With r2SCAN, we obtain for the (111) face of Cr23C6-type Co23B6 (top layer 3 Co, then 3 Co and 3 B) an isotropic surface stress f (tensile positive) of 1.4 N/m.

With r2SCAN, we obtain for the (101) surface of ThCr2Si2-type LaCo2P2 (I4/mmm) (ending in P over Co) an isotropic surface stress f (tensile positive) of 1.0 N/m.

Calculations on the (10-10) face of ZrNiAl-type AlPdTb (top layer Tb, then Pd) with r2SCAN yield an isotropic surface stress f (tensile positive) of 1.0 N/m.

With r2SCAN, we obtain for the (110) face of PuB6 (Pm-3m) (top layer a half layer of PuB2, then 2 B) an isotropic surface stress f (tensile positive) of 1.6 N/m.

Calculations on the (110) face of In3BiTe2 (I4/mmm) (top layer In3BiTe2, then In3BiTe2) with r2SCAN+rVV10 yield an isotropic surface stress f (tensile positive) of 0.8 N/m.

Calculations on the (11-2) face of Ta2La5O12 (C2/m) (top layer O, then TaO4) with r2SCAN yield an isotropic surface stress f (tensile positive) of 1.0 N/m.

Calculations on the (001) face of SnBeAg2Se4 (I-42m) (top layer a half layer of Ag, then 2 Se) with r2SCAN+rVV10 yield an isotropic surface stress f (tensile positive) of -0.7 N/m.

Calculations on the (001) face of Ag4Sr3Sb4 (Immm) (top layer a half layer of SrSb2, then Sr) with r2SCAN+rVV10 yield an isotropic surface stress f (tensile positive) of 0.8 N/m.

With r2SCAN, we obtain for the (001) face of Cu5CsSe3 (Pmma) (top layer Cs, then 2 Se) an isotropic surface stress f (tensile positive) of 0.3 N/m.

Calculations on the (0001) face of Sn4Ti6Gd (R-3m) (top layer Sn, then 3 Ti) with r2SCAN yield an isotropic surface stress f (tensile positive) of 2.2 N/m.

With r2SCAN, we obtain for the (100) surface of V2W2Mo3 (C2/m) (ending in V over Mo) an isotropic surface stress f (tensile positive) of 1.5 N/m.

Calculations on the (10-11) surface of BaLaPt2Zn2 (P-3m1) (ending in half a plane of Ba over Zn) with r2SCAN yield an isotropic surface stress f (tensile positive) of 0.8 N/m.

Calculations on the (001) surface of Zr4CuSi4 (C2/m) (ending in half a plane of Cu over ZrSi) with r2SCAN yield an isotropic surface stress f (tensile positive) of 0.6 N/m.

Calculations on the (111) face of InPr3O (Pm-3m) (top layer a half layer of O, then Pr3In) with r2SCAN yield an isotropic surface stress f (tensile positive) of 0.6 N/m.

Calculations on the (010) face of PdMgSi (P21/c) (top layer PdMgSi, then PdMgSi) with r2SCAN yield an isotropic surface stress f (tensile positive) of 1.1 N/m.

With r2SCAN, we obtain for the (10-10) surface of TmCd2 (P6/mmm) (ending in Cd over Tm) an isotropic surface stress f (tensile positive) of 1.9 N/m.

Calculations on the (010) face of Al3RhYLa2Si2 (Amm2) (top layer La, then Si) with r2SCAN yield an isotropic surface stress f (tensile positive) of 1.1 N/m.

Calculations on the (110) face of Cu2O (Imma) (top layer a half layer of Cu, then O) with r2SCAN yield an isotropic surface stress f (tensile positive) of 0.5 N/m.

Calculations on the (20-1) surface of Bi5Cu4S10 (C2/m) (ending in S over Bi) with r2SCAN yield an isotropic surface stress f (tensile positive) of 0.5 N/m.

Calculations on the (010) face of CoMnB3 (Cmcm) (top layer Co, then B) with r2SCAN yield an isotropic surface stress f (tensile positive) of 3.7 N/m.

Calculations on the (10-11) face of alpha-Hf (top layer Hf, then Hf) with r2SCAN yield an isotropic surface stress f (tensile positive) of 1.7 N/m.

Calculations on the (101) face of Ru2GdGe2 (I4/mmm) (top layer Ge, then Ru) with r2SCAN yield an isotropic surface stress f (tensile positive) of 1.7 N/m.

With r2SCAN, we obtain for the (201) face of InPd2Th2 (P4/mbm) (top layer Pd, then Th) an isotropic surface stress f (tensile positive) of 1.5 N/m.

Calculations on the (110) face of full-Heusler BiPd2Y (top layer BiPd2Y, then BiPd2Y) with r2SCAN yield an isotropic surface stress f (tensile positive) of 1.8 N/m.

Calculations on the (110) face of tetragonal LaC2 (I4/mmm) (top layer LaC2, then LaC2) with r2SCAN yield an isotropic surface stress f (tensile positive) of 1.3 N/m.

With r2SCAN, we obtain for the (0001) face of Zn4MgY3 (R-3m) (top layer a half layer of Mg, then Zn) an isotropic surface stress f (tensile positive) of 0.5 N/m.

Calculations on the (111) face of GaNi2O4 (Fd-3m) (top layer a half layer of Ni, then Ga) with r2SCAN yield an isotropic surface stress f (tensile positive) of -0.9 N/m.

With r2SCAN+rVV10, we obtain for the (210) face of InTe (Pm-3m) (top layer a half layer of In, then Te) an isotropic surface stress f (tensile positive) of 0.0 N/m.

Calculations on the (0001) face of Pt2MgCaSi2 (P-3m1) (top layer a half layer of Ca, then PtSi) with r2SCAN yield an isotropic surface stress f (tensile positive) of -0.1 N/m.

Calculations on the (010) surface of HfZr2C3 (C2/m) (ending in HfZrC2 over Zr2C2) with r2SCAN yield an isotropic surface stress f (tensile positive) of 1.2 N/m.

Calculations on the (001) face of Al3Ru2 (I4/mmm) (top layer Al, then Ru) with r2SCAN yield an isotropic surface stress f (tensile positive) of 2.3 N/m.

With r2SCAN, we obtain for the (111) face of B2 MgDy (top layer a half layer of Mg, then Dy) an isotropic surface stress f (tensile positive) of 0.7 N/m.